Relaxed structures from a DFT study of interstitial Na at the perfect screw dislocation in CdTe (F-43m)

They can include metastable forms and reference structures, such as a clean host or a free molecule. Learned potentials proposed many of the starting structures, and made any amorphous part.

The defect in the dipole's cell (Cd288NaTe288, charge +1), relaxed in r2SCAN:
577
Lattice="24.4714 -22.6404 2.3182 23.7863 22.6404 -2.3204 0 0 18.5481" pbc="T T T"
Cd 33.036 11.841 -0.915
Cd 30.35 8.061 -0.798
Cd 16.915 11.754 -0.81
Te 16.934 14.581 -0.795
Te 27.677 7.101 -0.662
Cd 22.308 7.971 -0.651
Te 22.323 10.812 -0.653
Te 30.355 10.898 -0.735
Cd 24.994 11.787 -0.626
Te 24.962 14.622 -0.485
Cd 19.605 15.527 -0.537
Cd 27.635 15.591 -0.532
Te 19.542 18.347 -0.231
Te 27.575 18.42 -0.247
Cd 22.204 19.327 -0.169
Te 2.275 -0.473 0.223
Cd 30.58 -3.24 0.345
Cd 45.148 0.425 0.319
Cd 4.932 0.506 0.279
Cd 14.46 -3.313 0.487
Te 42.485 -0.56 0.45
Te 10.299 -0.442 0.51
Te 4.894 3.333 0.548
Te 36.068 -4.132 0.589
Cd 39.755 4.193 0.78
Cd 7.557 4.284 0.752
Te 7.561 7.12 0.809
Cd 36.039 -6.96 0.933
Cd 37.041 0.425 0.93
Te 37.072 3.256 1.022
Te 39.731 7.032 0.97
Cd 10.241 8.02 1.087
Cd 12.903 11.82 1.148
Cd 34.378 8.032 1.235
Te 12.942 3.244 1.296
Cd 11.918 -6.969 1.401
Cd 12.921 0.405 1.406
Te 15.603 7.023 1.35
Te 34.368 10.873 1.382
Cd 15.623 4.176 1.54
Te 31.694 7.123 1.509
Cd 18.281 7.948 1.548
Te 18.295 10.79 1.479
Te 9.246 -7.958 1.601
Cd 31.691 4.289 1.565
Cd 29.014 11.828 1.6
Te 11.935 -4.132 1.723
Te 20.997 3.241 1.737
Te 23.66 7.052 1.671
Cd 26.331 8.022 1.66
Te 26.343 10.86 1.681
Cd 20.968 11.752 1.653
Cd 38.587 -3.303 1.825
Te 34.425 -0.442 1.808
Te 29.027 3.334 1.768
Cd 23.663 4.215 1.804
Te 20.949 14.584 1.773
Te 28.992 14.664 1.768
Cd 23.62 15.556 1.845
Te 18.354 -0.562 1.865
Cd 6.454 -3.239 1.972
Cd 21.019 0.407 1.992
Cd 29.062 0.508 2.037
Te 26.406 -0.473 2.093
Te 23.553 18.381 2.129
Cd 26.218 19.359 2.097
Te 23.894 -4.261 2.501
Cd 18.53 -3.348 2.53
Cd 26.555 -3.285 2.535
Te 46.517 -0.508 2.609
Te 6.28 -0.449 2.58
Cd 0.922 0.47 2.562
Te 31.949 -4.194 2.702
Cd 23.999 -18.416 2.831
Cd 23.955 -7.088 2.788
Te 15.875 -4.298 2.813
Cd 34.588 -3.179 2.772
Cd 41.084 0.367 2.818
Cd 8.926 0.529 2.832
Te 21.331 -19.386 2.896
Te 21.289 -8.055 2.859
Te 29.336 -7.981 2.866
Te 23.992 -15.581 2.962
Cd 26.661 -14.616 2.975
Te 26.669 -11.778 2.952
Cd 21.291 -10.889 2.982
Cd 29.339 -10.818 3.037
Cd 32.008 -7.032 3.009
Cd 18.623 -14.675 3.086
Te 18.62 -11.839 3.147
Cd 15.922 -7.12 3.108
Te 38.441 -0.659 3.103
Te 41.086 3.211 3.068
Te 8.915 3.354 3.082
Te 34.71 -11.777 3.254
Te 37.386 -7.981 3.284
Cd 38.394 8.005 3.313
Cd 35.721 4.222 3.376
Te 11.587 7.056 3.429
Cd 13.256 -10.817 3.5
Te 35.718 7.063 3.528
Te 14.246 10.838 3.499
Cd 11.588 4.209 3.578
Cd 14.26 7.992 3.639
Te 13.253 -7.976 3.677
Cd 16.917 11.757 3.743
Cd 33.036 11.843 3.724
Cd 40.051 -7.111 3.838
Cd 30.348 8.063 3.838
Te 16.936 14.582 3.85
Cd 7.885 -7.028 3.946
Te 14.309 -0.656 3.852
Te 16.956 3.212 3.887
Te 33.047 3.358 3.873
Te 19.642 6.996 3.865
Te 30.354 10.9 3.909
Cd 19.634 4.153 4.034
Te 27.676 7.101 3.979
Cd 22.31 7.973 3.982
Te 22.333 10.814 3.957
Cd 25.003 11.79 4.002
Te 40.01 -4.295 4.133
Cd 16.954 0.359 4.137
Cd 33.052 0.536 4.121
Te 25.014 3.295 4.136
Cd 27.679 4.266 4.084
Cd 19.607 15.53 4.089
Cd 27.639 15.593 4.106
Cd 10.466 -3.182 4.172
Te 24.967 14.624 4.153
Te 7.82 -4.189 4.252
Te 22.389 -0.511 4.343
Cd 42.664 -3.337 4.42
Te 30.411 -0.449 4.374
Cd 25.05 0.464 4.391
Te 19.544 18.348 4.404
Te 27.578 18.422 4.389
Cd 22.206 19.327 4.465
Cd 22.541 -3.322 4.801
Te 19.883 -4.296 4.863
Te 27.916 -4.223 4.879
Te 2.277 -0.471 4.859
Cd 4.935 0.507 4.916
Cd 30.575 -3.239 4.978
Cd 45.147 0.426 4.957
Te 25.353 -19.342 5.138
Te 25.307 -8.02 5.117
Cd 14.46 -3.312 5.125
Te 42.485 -0.559 5.088
Te 10.3 -0.44 5.146
Cd 19.969 -18.46 5.232
Cd 28.018 -18.373 5.188
Cd 19.94 -7.121 5.174
Cd 27.974 -7.052 5.165
Te 36.07 -4.132 5.227
Te 4.896 3.334 5.185
Te 28.015 -15.538 5.295
Cd 22.636 -14.659 5.285
Te 22.64 -11.821 5.297
Cd 25.307 -10.855 5.259
Te 19.966 -15.622 5.389
Cd 30.684 -14.582 5.432
Te 30.698 -11.743 5.369
Te 17.274 -8.064 5.419
Te 33.377 -7.962 5.356
Cd 39.755 4.19 5.414
Cd 7.559 4.286 5.389
Te 7.563 7.123 5.445
Cd 17.275 -10.898 5.477
Cd 33.376 -10.803 5.548
Cd 36.04 -6.963 5.55
Cd 37.054 0.414 5.555
Te 39.732 7.029 5.606
Te 37.073 3.248 5.657
Cd 10.243 8.022 5.719
Te 14.594 -11.796 5.791
Cd 12.917 11.829 5.791
Te 12.943 3.249 5.931
Cd 34.376 8.034 5.869
Cd 11.918 -6.968 6.038
Cd 12.921 0.408 6.042
Te 15.599 7.036 5.99
Te 18.371 10.747 5.993
Te 34.369 10.874 6.02
Te 31.693 7.125 6.146
Te 9.245 -7.956 6.239
Cd 15.621 4.184 6.177
Cd 31.689 4.292 6.202
Cd 18.294 7.897 6.172
Cd 29.002 11.826 6.241
Te 23.655 7.058 6.31
Cd 26.327 8.026 6.298
Te 26.327 10.864 6.326
Cd 21.029 11.762 6.276
Te 11.935 -4.131 6.361
Te 34.43 -0.435 6.444
Te 20.99 3.255 6.379
Te 29.027 3.334 6.406
Cd 23.66 4.22 6.442
Te 20.948 14.588 6.408
Te 28.991 14.663 6.407
Cd 38.593 -3.3 6.456
Te 18.356 -0.56 6.501
Cd 23.622 15.557 6.482
Cd 6.457 -3.237 6.607
Cd 21.018 0.419 6.632
Te 26.406 -0.474 6.731
Cd 29.06 0.508 6.673
Cd 26.221 19.357 6.733
Te 23.555 18.381 6.764
Te 23.894 -4.263 7.138
Cd 18.532 -3.347 7.167
Cd 26.554 -3.287 7.173
Te 46.517 -0.508 7.245
Te 6.285 -0.446 7.216
Cd 0.922 0.469 7.197
Te 31.94 -4.193 7.34
Cd 23.954 -7.091 7.425
Te 15.877 -4.296 7.45
Cd 34.575 -3.174 7.392
Te 21.33 -19.384 7.532
Cd 23.998 -18.416 7.466
Te 21.289 -8.057 7.495
Te 29.336 -7.979 7.503
Cd 41.085 0.368 7.453
Cd 8.931 0.533 7.469
Te 23.99 -15.581 7.598
Cd 26.658 -14.617 7.609
Te 26.658 -11.779 7.585
Cd 21.294 -10.891 7.619
Cd 32.01 -7.03 7.643
Cd 18.624 -14.676 7.722
Cd 29.323 -10.816 7.659
Cd 15.923 -7.119 7.745
Te 38.442 -0.661 7.744
Te 41.086 3.212 7.705
Te 8.922 3.359 7.718
Te 18.623 -11.84 7.784
Te 34.723 -11.772 7.893
Te 37.383 -7.978 7.922
Cd 38.394 8.006 7.948
Cd 35.718 4.227 8.003
Cd 13.256 -10.815 8.137
Te 11.599 7.069 8.064
Cd 11.595 4.217 8.214
Te 35.717 7.066 8.162
Te 14.285 10.875 8.171
Cd 17.077 11.684 8.223
Te 13.254 -7.974 8.313
Cd 14.272 8.006 8.289
Cd 33.035 11.843 8.361
Cd 40.041 -7.102 8.461
Te 14.309 -0.654 8.488
Te 16.959 3.212 8.519
Te 33.047 3.359 8.509
Te 19.629 7.022 8.524
Cd 30.349 8.063 8.477
Te 30.353 10.9 8.545
Te 16.943 14.575 8.485
Cd 7.884 -7.029 8.584
Te 27.676 7.103 8.614
Cd 22.309 7.974 8.623
Te 22.3 10.816 8.621
Cd 19.629 4.174 8.678
Cd 27.679 4.268 8.721
Cd 24.978 11.786 8.651
Cd 19.633 15.533 8.737
Cd 27.636 15.59 8.743
Te 40.011 -4.291 8.775
Cd 10.464 -3.183 8.809
Cd 16.955 0.358 8.771
Cd 33.049 0.538 8.755
Te 25.014 3.296 8.771
Te 24.962 14.621 8.791
Te 7.818 -4.189 8.889
Te 22.389 -0.51 8.978
Te 30.409 -0.448 9.011
Cd 25.05 0.466 9.028
Te 19.547 18.349 9.037
Te 27.574 18.419 9.028
Cd 42.667 -3.333 9.051
Cd 22.213 19.327 9.1
Cd 22.542 -3.321 9.438
Te 19.884 -4.296 9.5
Te 27.916 -4.223 9.518
Te 2.275 -0.474 9.495
Cd 30.573 -3.236 9.62
Cd 45.149 0.427 9.593
Cd 4.933 0.5 9.552
Te 42.486 -0.558 9.724
Te 25.35 -19.343 9.774
Cd 28.015 -18.377 9.824
Te 25.307 -8.02 9.755
Cd 19.942 -7.121 9.811
Cd 27.973 -7.053 9.802
Cd 14.461 -3.31 9.761
Te 10.299 -0.441 9.784
Te 4.888 3.326 9.822
Cd 19.971 -18.46 9.869
Te 28.009 -15.542 9.931
Cd 22.637 -14.659 9.923
Te 22.642 -11.821 9.935
Cd 25.31 -10.855 9.9
Te 36.063 -4.138 9.863
Te 19.967 -15.622 10.026
Te 30.666 -11.749 9.998
Te 33.383 -7.952 9.996
Cd 39.757 4.195 10.05
Cd 7.552 4.266 10.026
Cd 30.678 -14.589 10.065
Cd 17.276 -10.898 10.112
Cd 33.326 -10.788 10.136
Te 17.275 -8.064 10.055
Te 7.541 7.103 10.083
Cd 36.054 -6.969 10.197
Cd 37.039 0.439 10.178
Te 39.733 7.033 10.242
Te 37.07 3.266 10.29
Te 14.595 -11.795 10.427
Cd 10.226 7.959 10.363
Cd 12.686 11.739 10.409
Cd 34.378 8.032 10.507
Te 12.94 3.248 10.569
Te 15.603 7.019 10.622
Cd 11.919 -6.967 10.675
Cd 12.92 0.406 10.68
Te 34.37 10.873 10.656
Na 15.594 12.706 10.679
Cd 15.624 4.164 10.813
Cd 31.691 4.291 10.84
Te 31.694 7.124 10.783
Cd 18.273 7.951 10.821
Te 18.249 10.817 10.754
Te 9.246 -7.956 10.876
Te 23.655 7.056 10.947
Cd 26.328 8.022 10.936
Cd 20.953 11.757 10.929
Cd 29.001 11.826 10.877
Te 11.936 -4.13 10.997
Te 20.991 3.254 11.011
Te 29.027 3.335 11.042
Te 26.327 10.86 10.959
Te 28.99 14.662 11.044
Cd 38.563 -3.235 11.055
Te 18.355 -0.56 11.137
Te 34.428 -0.436 11.078
Cd 23.662 4.217 11.079
Te 20.951 14.584 11.053
Cd 23.628 15.558 11.123
Cd 6.454 -3.241 11.247
Cd 21.016 0.418 11.267
Cd 29.061 0.509 11.312
Te 26.407 -0.473 11.368
Te 23.551 18.381 11.405
Cd 26.217 19.358 11.372
Te 23.894 -4.262 11.776
Cd 18.531 -3.347 11.803
Cd 26.554 -3.285 11.811
Cd 0.923 0.469 11.835
Te 6.279 -0.451 11.855
Te 46.518 -0.509 11.882
Te 31.941 -4.193 11.979
Cd 34.575 -3.173 12.031
Cd 23.998 -18.415 12.104
Te 21.289 -8.056 12.133
Te 29.335 -7.98 12.141
Cd 23.954 -7.089 12.062
Te 15.876 -4.297 12.086
Cd 41.087 0.375 12.088
Cd 8.926 0.525 12.107
Te 21.33 -19.384 12.17
Te 23.99 -15.581 12.236
Cd 26.659 -14.617 12.248
Te 26.66 -11.78 12.226
Cd 21.295 -10.89 12.255
Cd 29.326 -10.815 12.311
Cd 32.006 -7.031 12.286
Te 41.087 3.219 12.342
Cd 18.625 -14.674 12.358
Te 18.623 -11.838 12.42
Cd 15.924 -7.12 12.382
Te 38.432 -0.62 12.37
Te 8.914 3.351 12.358
Te 34.568 -11.825 12.522
Te 37.42 -8.007 12.575
Cd 35.719 4.225 12.647
Cd 38.395 8.005 12.586
Te 11.583 7.05 12.711
Cd 13.257 -10.816 12.774
Te 35.718 7.065 12.8
Te 14.236 10.826 12.777
Cd 11.588 4.199 12.858
Cd 14.263 7.956 12.918
Te 13.254 -7.975 12.95
Cd 33.035 11.841 12.998
Cd 40.072 -6.876 13.098
Te 14.309 -0.656 13.124
Te 33.048 3.355 13.147
Te 19.628 7.021 13.146
Cd 30.349 8.061 13.113
Te 16.908 14.547 13.09
Cd 7.884 -7.031 13.221
Te 16.958 3.21 13.16
Te 22.298 10.816 13.242
Te 30.353 10.898 13.18
Cd 17.006 11.652 13.238
Cd 19.629 4.172 13.307
Te 27.676 7.101 13.252
Cd 22.307 7.974 13.26
Cd 24.976 11.785 13.279
Te 40.018 -4.145 13.399
Cd 10.463 -3.186 13.446
Cd 16.954 0.355 13.41
Cd 33.054 0.534 13.395
Te 25.013 3.295 13.409
Cd 27.679 4.265 13.358
Te 24.963 14.619 13.431
Cd 19.595 15.516 13.363
Cd 27.636 15.589 13.381
Te 7.817 -4.192 13.527
Te 22.388 -0.511 13.613
Te 30.411 -0.448 13.648
Cd 42.718 -3.301 13.696
Cd 25.05 0.464 13.665
Te 19.537 18.334 13.684
Te 27.573 18.419 13.665
Cd 22.201 19.318 13.743
Te 19.883 -4.296 14.137
Cd 22.54 -3.321 14.074
Te 2.275 -0.473 14.133
Te 27.917 -4.223 14.155
Cd 45.163 0.44 14.231
Cd 4.933 0.505 14.191
Cd 30.575 -3.236 14.26
Te 25.351 -19.343 14.412
Te 25.307 -8.02 14.392
Cd 19.941 -7.122 14.448
Cd 27.973 -7.052 14.442
Cd 14.46 -3.313 14.398
Te 42.496 -0.533 14.362
Te 10.297 -0.445 14.422
Cd 19.972 -18.454 14.506
Cd 28.016 -18.376 14.463
Cd 25.308 -10.855 14.539
Te 36.078 -4.141 14.494
Te 4.893 3.332 14.46
Te 28.009 -15.541 14.57
Cd 22.638 -14.657 14.56
Te 22.641 -11.82 14.573
Te 33.39 -7.96 14.626
Te 19.967 -15.617 14.663
Cd 30.677 -14.587 14.711
Te 30.668 -11.747 14.651
Te 17.274 -8.064 14.692
Cd 39.756 4.194 14.689
Cd 7.556 4.282 14.665
Te 7.558 7.119 14.721
Cd 17.277 -10.899 14.75
Cd 36.055 -6.965 14.847
Cd 37.041 0.43 14.838
Cd 33.33 -10.792 14.863
Te 37.072 3.259 14.933
Te 39.732 7.032 14.881
Cd 10.236 8.015 15.006
Te 14.596 -11.796 15.064
Cd 34.377 8.031 15.144
Cd 12.892 11.831 15.084
Te 12.939 3.241 15.209
Cd 11.918 -6.969 15.312
Cd 12.919 0.4 15.318
Te 15.599 7.019 15.266
Te 34.37 10.872 15.292
Te 31.694 7.122 15.419
Te 9.246 -7.958 15.513
Cd 15.62 4.168 15.452
Cd 31.691 4.289 15.477
Cd 18.289 7.896 15.472
Te 18.337 10.748 15.493
Cd 29 11.825 15.511
Te 11.936 -4.132 15.634
Te 20.988 3.254 15.645
Te 23.654 7.056 15.582
Cd 26.327 8.025 15.571
Te 26.326 10.862 15.591
Cd 21.008 11.758 15.577
Te 34.428 -0.45 15.716
Te 29.027 3.333 15.68
Cd 23.658 4.218 15.715
Te 20.937 14.585 15.682
Te 28.991 14.662 15.681
Cd 38.557 -3.282 15.773
Te 18.355 -0.561 15.775
Cd 23.613 15.554 15.757
Cd 6.452 -3.241 15.883
Cd 21.017 0.417 15.901
Cd 29.062 0.507 15.95
Te 26.407 -0.475 16.004
Te 23.551 18.379 16.043
Cd 26.216 19.357 16.008
Te 23.894 -4.263 16.411
Cd 18.531 -3.348 16.441
Cd 26.554 -3.287 16.448
Te 6.279 -0.45 16.492
Te 46.515 -0.514 16.52
Cd 0.92 0.466 16.473
Te 31.949 -4.195 16.612
Cd 24.003 -18.41 16.742
Cd 23.953 -7.091 16.699
Te 15.876 -4.298 16.724
Cd 34.591 -3.191 16.676
Cd 41.087 0.375 16.732
Cd 8.925 0.527 16.744
Te 21.334 -19.374 16.806
Te 21.288 -8.056 16.77
Te 29.339 -7.979 16.777
Te 23.991 -15.577 16.874
Cd 26.66 -14.614 16.887
Te 26.657 -11.777 16.866
Cd 21.295 -10.89 16.894
Cd 32.014 -7.032 16.919
Cd 18.625 -14.674 16.997
Cd 29.321 -10.815 16.959
Cd 15.923 -7.12 17.019
Te 38.439 -0.641 17.022
Te 41.087 3.218 16.981
Te 8.915 3.352 16.993
Te 18.623 -11.838 17.059
Te 34.708 -11.779 17.168
Te 37.38 -7.981 17.203
Cd 38.394 8.004 17.224
Cd 35.718 4.224 17.287
Te 11.586 7.053 17.343
Cd 13.256 -10.816 17.41
Te 35.717 7.064 17.439
Te 14.25 10.835 17.405
Cd 11.587 4.206 17.493
Te 13.254 -7.976 17.587
Cd 14.258 7.989 17.562
Cd 40.042 -7.12 17.752
Te 14.308 -0.658 17.762
Te 16.956 3.206 17.797
Te 33.048 3.352 17.784
Te 19.638 6.998 17.804
Cd 7.884 -7.03 17.858
Te 40.007 -4.303 18.041
Cd 16.953 0.354 18.047
Cd 33.055 0.53 18.029
Te 25.013 3.294 18.043
Cd 19.631 4.154 17.953
Cd 27.678 4.266 17.994
Cd 10.463 -3.184 18.083
Te 7.817 -4.19 18.163
Te 22.389 -0.514 18.248
Cd 42.66 -3.338 18.336
Te 30.412 -0.451 18.285
Cd 25.049 0.464 18.301
Cd 22.541 -3.324 18.71
Te 19.882 -4.296 18.775
Te 27.92 -4.223 18.791
Te 25.351 -19.345 19.049
Te 25.308 -8.018 19.029
Cd 19.972 -18.457 19.146
Cd 28.015 -18.376 19.1
Cd 19.94 -7.122 19.085
Cd 27.976 -7.052 19.077
Te 28.013 -15.54 19.206
Cd 22.638 -14.657 19.199
Te 22.642 -11.82 19.211
Cd 25.309 -10.853 19.181
Te 19.968 -15.619 19.302
Cd 30.681 -14.583 19.346
Te 30.693 -11.745 19.28
Te 17.273 -8.065 19.33
Te 33.378 -7.962 19.266
Cd 17.274 -10.899 19.387
Cd 33.369 -10.803 19.465
Te 14.593 -11.797 19.701
